| Compound | System | Theory | Remark | Result |
|---|---|---|---|---|
| Cu_i in amorphous Ta<sub>2</sub>N | relaxed from the largest voids, mean over sites | RPBE on r2SCAN geometries | the same calculation in r2SCAN missed its lab check; a learned potential made the glass; an estimate, as the glass settled further at some sites; single hops understate the barrier to diffusion | solution energy at the easiest hop's saddle (against bulk Cu) 1.87 eV |
| an extra Ir atom in amorphous NbN | relaxed from the largest voids, mean over sites | r2SCAN | this method missed its lab check; a learned potential made the glass; other atoms move most in some hops; an estimate, as the glass settled further at some sites; the glass settled further at some sites; single hops understate the barrier to diffusion | solution energy at the easiest hop's saddle (against bulk Ir) 2.60 eV |
| Al_i in amorphous TiB<sub>2</sub> | relaxed from the largest voids, mean over sites | PBEsol on r2SCAN geometries | the same calculation in r2SCAN missed its lab check; a learned potential made the glass; the glass settled further at some sites; an estimate, as the glass settled further at some sites; other atoms move most in some hops; single hops understate the barrier to diffusion | solution energy at the easiest hop's saddle (against bulk Al) 2.28 eV |
| Be_i in amorphous Ni<sub>50</sub>Zr<sub>50</sub> | relaxed from the largest voids, mean over sites | r2SCAN | not checked against measurements; a learned potential made the glass; other atoms move most in some hops | solution energy at the easiest hop's saddle (against bulk Be) 0.53 eV |
| W_i in amorphous W<sub>36</sub>Si<sub>14</sub>N<sub>50</sub> | relaxed from the largest voids, mean over sites | r2SCAN | this method missed its lab check; a learned potential made the glass; an estimate, as the glass settled further at some sites; other atoms move most in some hops; single hops understate the barrier to diffusion | solution energy at the easiest hop's saddle (against bulk W) 2.44 eV |
| Au_i in amorphous Ta<sub>50</sub>C<sub>25</sub>N<sub>25</sub> | relaxed from the largest voids, mean over sites | RPBE on r2SCAN geometries | the same calculation in r2SCAN missed its lab check; a learned potential made the glass; other atoms move most in some hops; an estimate, as the glass settled further at some sites; single hops understate the barrier to diffusion | solution energy at the easiest hop's saddle (against bulk Au) 3.49 eV |
| Sn_i in amorphous Ni<sub>50</sub>Ta<sub>50</sub> | relaxed from the largest voids, mean over sites | PBEsol on r2SCAN geometries | not checked against measurements; a learned potential made the glass; some hops end in hardly any well | solution energy at the easiest hop's saddle (against bulk Sn) 2.41 eV |
| Si_i in amorphous Ti<sub>37</sub>Al<sub>27</sub>C<sub>36</sub> | relaxed from the largest voids, mean over sites | r2SCAN | this method missed its lab check; a learned potential made the glass; an estimate, as the glass settled further at some sites; single hops understate the barrier to diffusion | solution energy at the easiest hop's saddle (against bulk Si) 1.55 eV |
| Ag_i in amorphous TaN | relaxed from the largest voids, mean over sites | PBEsol on r2SCAN geometries | the same calculation in r2SCAN missed its lab check; a learned potential made the glass; the glass settled further at some sites; an estimate, as the glass settled further at some sites; single hops understate the barrier to diffusion | solution energy at the easiest hop's saddle (against bulk Ag) 4.33 eV |
| an extra Ta atom in amorphous Ir45Ta55 | relaxed from the largest voids, mean over sites | RPBE on r2SCAN geometries | not checked against measurements; a learned potential made the glass; other atoms move most in some hops | solution energy at the easiest hop's saddle (against bulk Ta) 1.96 eV |